Computed values

Crystal  Theory  Remark  Result
Sn(100) coating on CoSi2(110) (fluorite structure)  r2SCAN+rVV10  -  work of separation 1.79 J/m²; contact angle 0 degrees; spacing 2.22 Å
Co(0001) coating on Y2Si2O7(110) (thortveitite structure)  r2SCAN+rVV10  this method failed a lab check: a work of adhesion's change between two substrates  work of separation 1.10 J/m²; work of adhesion (at most twice the metal's surface energy) 1.10 J/m²; contact angle 125 degrees
P4/nmm CuMnAs(110) covered by P21/m MoTe2(001)  r2SCAN+rVV10  -  work of separation 1.01 J/m²; shortest distance across 2.55 Å; contact potential 0.67 eV
P4/mmm FePd(101) covered by P6/mmm HfB2(0001)  r2SCAN+rVV10  -  work of separation 4.64 J/m²; shortest distance across 2.57 Å; contact potential 0.15 eV
Ag(111) coating on Sr-terminated SrSnO3(010) (orthorhombic perovskite structure)  r2SCAN+rVV10  this method failed a lab check: a work of adhesion's change between two substrates  work of separation 0.70 J/m²; work of adhesion (at most twice the metal's surface energy) 0.70 J/m²; contact angle 116 degrees
Pbcn MgNb2O6(110) covered by Fm-3m SrO(100)  r2SCAN+rVV10  -  work of separation 1.17 J/m²; shortest distance across 1.93 Å; interface dipole -2.14 eV
I-42m Cu2HgSiTe4(001) covered by P4/mmm TiAl(001)  r2SCAN+rVV10  this method failed a lab check: work of separation  work of separation 2.92 J/m²
P63/mmc InGaO3(0001) covered by P63/mmc Co(0001)  r2SCAN+rVV10  this method failed a lab check: work of separation  work of separation 1.23 J/m²